Simulation summary

Calculations on α-VTeO4 with r²SCAN+U+rVV10 yield a calculated E_g of 2.00 eV.